Computed values

oxygen vacancy with incorporated fluorine near the interface between amorphous Al₂O₃ and the amorphous SiO₂ beneath it, within non-crystalline Al₂O₃, 2.6 Å from interface no. 1 | DFT-r2SCAN (remark: one site in one model; not checked against measurements) | fluorine binding energy (positive when bound, relative to the free atom) for a charge-conserving reaction at q = +1: 6.85 eV | fluorine binding energy (positive when bound, relative to the free atom) for a charge-conserving reaction at q = 0: 5.87 eV | F binding energy with E_F at midgap of a-Al₂O₃ (free-atom reference, positive = bound): 6.85 eV
non-crystalline In-Ga oxide of metal composition In:Ga = 1:1, O atom (bonded to 1 In and 2 Ga; 3.02 Å from the defect) at an O vacancy (charge +2; the missing O was bonded to 3 In; nearest metals In at 2.7 Å, In at 2.7 Å, Ga at 2.8 Å, In at 2.9 Å and In at 3.2 Å) | HSE06 on r²SCAN geometries (remark: such values missed their lab check; a learned potential made the glass) | C_Q(¹⁷O): 5.18 MHz
reaction of RhCl₃ with H₂O₂ to form Rh(OOH)Cl₂ and HCl in the gas phase | CCSD(T)//ωB97X-D3(BJ) (remark: the same calculation in ωB97M-V missed its lab check on activation energies; the saddle lies below the separated products; a ground state's spin is unsure; its basis overbinds saddles with such heavy atoms, so the barrier is probably too low) | activation enthalpy ΔH‡ at 298 K for the singlet pathway from isolated reactants: -39.5 kJ mol⁻¹
monoclinic zirconia [P2₁/c, no. 14], Se substitutional on O, charge +2, on the O site with 3 Zr at 2.05 to 2.16 Å, atom: Se with 2 O at 1.92 to 2.28 Å and 6 Zr at 2.52 to 3.52 Å, part of the defect | HSE06 ΔSCF on r²SCAN geometries (remark: such values missed their lab check, which had only other elements) | Se 3d BE shift referenced to the selenium-on-oxygen defect with charge 0: 2.65 eV
clean (10-10) surface of GaN, reacted B2H6 (rearranged), adsorption density 1.01 nm⁻² | r²SCAN on r²SCAN+rVV10 geometries (remark: other products may be lower) | E_vac(with adsorbate) − E_vac(without adsorbate): 0.40 eV
O interstitial near the amorphous HfO₂/amorphous InGa₃Zn₂O₈ interface, site 2.5 Å deep on the a-HfO₂ side of interface 1, coordination 2 Hf + 1 O for q = +2, 3 Hf + 1 Zn for q = -2 | DFT-HSE06 (remark: one site in one model; a metastable level; the defect moves or rebonds away from this site; its depth differs with its charge; this method missed its lab check) | (+2/+1) charge transition level above the VBM of amorphous InGa₃Zn₂O₈: 1.47 eV | E_c − E(+2/+1), amorphous InGa₃Zn₂O₈: 1.39 eV | (+2/+1) charge transition level above the VBM of amorphous HfO₂: 0.93 eV | E_c − E(+2/+1), amorphous HfO₂: 4.63 eV
a-InGaZnO (In:Ga:Zn = 1:2:1), O atom (of a hydroxyl; neighbours Ga at 1.88 Å (which has 4 O), In at 2.21 Å (6 O); H at 1.000 Å; 1.0 Å from the defect) at interstitial H (charge +1; as a hydroxyl; nearest metals Ga at 2.3 Å, In at 2.6 Å, Ga at 2.8 Å, Ga at 2.8 Å and Ga at 2.9 Å) | LAK ΔSCF on r²SCAN geometries (remark: a learned potential made the glass; without the cell's charged background, about 0.2 eV higher per unit of positive charge) | oxygen 1s core-level binding energy minus its mean value in the film without defects: 1.69 eV
non-crystalline In-Ga oxide of metal composition In:Ga = 2:1, In atom (bonded to 5 O and 1 H; to 5 O without the defect; 1.55 Å from the defect) at an O vacancy holding one H (charge +1; as H on metal; the missing O was bonded to 1 In and 2 Ga; nearest metals In at 1.6 Å, Ga at 1.9 Å, Ga at 3.2 Å, In at 3.2 Å and Ga at 3.3 Å) | DFT-r2SCAN (remark: such values missed their lab check, which had only other elements; a learned potential made the glass; includes a lasting rearrangement of the glass) | quadrupole coupling constant C_Q of ¹¹⁵In: 280 MHz | electric-field-gradient (EFG) asymmetry η: 0.87
Lu-substituted wurtzite GaN (33.3% cation-site substitution), (0001) epitaxial film, +2% biaxial strain, alloy modeled by one Ga₃₂Lu₁₆N₄₈ SQS, polarization reversal of 48 formula units along the lowest path found without constraints | HSE06 on r²SCAN+rVV10 geometries (remark: not checked against measurements) | transition-state energy for polarization switching, relative to the initial polar state: 59.6 meV per formula unit
H_O (one H on an O site) in amorphous In-Ga-Zn oxide with In:Ga:Zn = 4:1:1, averaged over sites | DD-PBE0 + transition-state theory with r²SCAN prefactors (remark: a learned potential made the glass; not checked against measurements; in r2SCAN it would probably ionise first at some sites) | log10(k/s⁻¹) for the lowest-barrier M–H → hydroxyl conversion at 100 °C, q = +1: -2.0
α-quartz silica, interstitial H adjacent to an O vacancy defect, total spin moment of 0 μB in the +3 charge state and 1 μB in the +2 charge state | DD-r²SCAN (remark: one charge is never the lowest (negative U); the pair isn't bound at some charges; an unsure charge correction; the carrier changes its orbital on the way; such barriers missed their lab check, and real ones can be far lower) | hole capture barrier E_b (classical, CCD, initial charge state q = +2): 1.45 eV | Marcus barrier height for hole trapping at the defect with charge +2: 0.60 eV
non-crystalline In-Ga oxide of metal composition In:Ga = 1:2, nearest metal to an H on metal at an O vacancy holding one H (charge -1; with two electrons trapped on metals) | LAK ΔSCF on r²SCAN geometries (remark: not checked against measurements; a learned potential made the glass; without the cell's charged background, about 0.2 eV higher per unit of positive charge; some sites may ionize in a larger cell; some sites aren't minima in HSE06; some sites include a lasting rearrangement of the glass; most sites are probably less stable than at charge +1) | ΔE_B(Ga 2p) relative to the Ga average in the defect-free film (mean of 21 sites where the atom is Ga): -0.14 eV | Ga 2p XPS binding-energy shift from the element's average in the defect-free film (lowest of 21 sites occupied by Ga): -0.56 eV | highest gallium 2p binding-energy shift among the 21 sites occupied by gallium, with that element's mean in the defect-free film taken as zero: 0.36 eV | mean core-level binding-energy shift ΔE_B of Ga 2p (12 sites bonded to 3 O and 1 H, zero at the Ga average of the defect-free film): -0.20 eV | mean core-level binding-energy shift ΔE_B of Ga 2p (9 sites bonded to 4 O and 1 H, zero at the Ga average of the defect-free film): -0.07 eV
CH₃CH(CH₃)NC(CH₃)NC(CH₃)CH₃ adsorbed on Al/Cu-terminated θ-CuAl₂(101) | detailed balance with unit sticking on optB88-vdW//rev-vdW-DF2 (remark: the same calculation in rev-vdW-DF2 missed its lab check on binding energies) | desorption rate constant at 200 °C, log10(k/s⁻¹): -4.2 | desorption rate constant at 300 °C, log10(k/s⁻¹): 0.1 | desorption rate constant at 400 °C, log10(k/s⁻¹): 3.0
wurtzite ZnO [P63mc], Pt on Zn's site, charge -1, spin 1/2, about Cs symmetry, nucleus: O with 4 Zn at 1.96 to 1.99 Å, 3.09 Å from the atom with the most spin | DFT-HSE06 | p-projected spin magnetization within the atom's PAW sphere: 0.034 electrons
c-boron nitride, B vacancy defect adjacent to a Be substitutional on B, most stable configuration of each charge state | DFT-HSE06 (remark: the pair may not be bound; not checked against measurements) | lowest principal value of the defect elastic dipole, q = -2, Fermi energy at the valence-band maximum (expansion positive): 7.7 eV | second-largest principal value of the elastic dipole tensor P_ij at q = -2 with the Fermi level at the valence band edge (positive sign for expansion): 10.3 eV | largest eigenvalue of the defect force-dipole tensor at charge -2, with the Fermi level at the valence band edge (positive when the defect expands the lattice): 18.4 eV
bare Cu(110) slab, Cl atom (bonded to 2 Cu of the surface) of the adsorbed product of the step MoO2Cl2 → MoO2Cl* + Cl*, adsorption density 0.93 nm⁻² | r²SCAN+rVV10 (remark: not fully relaxed in its magnetic state; the product may have lower forms) | bond length between adsorbate Cl and surface Cu: 2.24 Å | vertical distance above the highest heavy atom of the adsorbate-free surface: 1.9 Å
zinc-blende GaAs [F-43m], interstitial F, charge +1, no free-carrier scattering | r²SCAN + T-matrix and Boltzmann transport (remark: this method missed its lab check on dopants that give free carriers; the defect's scattering is probably a little low; rough, as an atom is too loosely held to be harmonic; its structure depends on the supercell's size) | phonon thermal conductivity at 300 K and a defect density of 1 × 10¹⁷ cm⁻³: 42.5 W/(m·K) | lattice thermal conductivity at 300 K for a defect concentration of 1 × 10¹⁸ cm⁻³: 42.0 W/(m·K) | phonon thermal conductivity at 300 K and a defect density of 1 × 10¹⁹ cm⁻³: 38.1 W/(m·K) | lattice thermal conductivity (LTC) with 1 × 10^20 defects/cm^3 at T = 300 K: 24.0 W/(m·K) | k_L (300 K, defect conc. 1e21 cm⁻³): 8.69 W/(m·K)
the second transition state in the aqueous oxidation of the Si-Si bond of SiF3-SiH2SiH3 (a cluster model of silicon) by HO2⁻, 3 further explicit waters, etchant at 1 mol/L, multistep oxidation; at this point: Si-O forms and 3 H transfers | B3LYP-D4/C-PCM | Si–Si distance to the leaving group: 2.413 Å | magnitude of the imaginary vibrational frequency: 585 cm^-1 | silicon–oxygen separation along the forming bond: 1.850 Å | angle between the forming bond and the leaving-group bond: 85 degrees
Si etch reaction in which HF₂⁻(aq) accompanied by NH₄⁺(aq) cleaves the Si-Si bond of the model cluster SiF₃-SiH₃, reactants plus 3 explicit H2O, preformed etchant complex conc. 1 M, associative mechanism | B3LYP-D4/C-PCM (remark: this method missed its lab check) | free-energy increase ΔG at 25 °C between the two states identified by ωB97M-V as setting the barrier: 84.6 kJ mol⁻¹
non-crystalline Ga-Zn oxide of metal composition Ga:Zn = 1:2, Zn atom (bonded to 4 O; 3.55 Å from the defect) at an O vacancy (charge 0; the missing O was bonded to 1 Ga and 2 Zn; nearest metals Zn at 1.6 Å, Zn at 1.6 Å, Ga at 1.6 Å, Zn at 3.3 Å and Zn at 3.4 Å) | LAK on r²SCAN geometries (remark: such values missed their lab check; a learned potential made the glass) | ⁶⁷Zn quadrupole coupling constant (C_Q): -23.7 MHz
α-bismuth selenide, Al substitutional on Bi, using elemental reference phases for the atomic chemical potentials | r²SCAN+rVV10 with HSE06 band edges (remark: not checked against measurements) | formation energy with the Fermi level at midgap: -0.83 eV | energetically most favorable charge state, Fermi level halfway between VBM and CBM: 0.00 e
Ti₅Si₃ deposited by thermal ALD on Si/Ti-terminated Ti₅Si₃(0001), Ti(N(CH₃)₂)4 then SiH₂I₂, doses: 10 Pa for 2 s then 100 Pa for 10 s, with 5 s purges | a mean-field microkinetic model on optB88-vdW//rev-vdW-DF2 (worse than guessing on published processes) (remark: this model missed its lab check; the model has no sink for the precursor's carbon, so any that stays limits growth; etching; that may be false, as this functional puts deposition too far uphill; etching may be this functional's error) | net growth per cycle (GPC) of Si at 300 °C: -0.70 atoms/nm² | net growth per cycle (GPC) of Ti at 300 °C: -1.2 atoms/nm²
cubic scandium oxide, Sc vacancy defect adjacent to a N substitutional on O, charge +1, C1 symmetry, local vibrational mode: the highest of 2 | PBEsol at r²SCAN's lattice (remark: its lab check passed, but had no case like this) | ω_harm: 1045 cm^-1
bare aluminum (111) substrate, band of the symmetric Ru-Al stretch of Al bonded to eight Al and Ru (mixed with the motion of the slab's own bonds; one mode per cell) at the reacting site after the step RuCp2 → Ru(C5H5)* + C5H5*, in-plane cell area of 1.1 nm² | r²SCAN+rVV10 (remark: not checked against measurements; the product may have lower forms; less sure, as it couples to atoms that were held) | IR intensity per cell with the field normal to the surface: 0.1 km/mol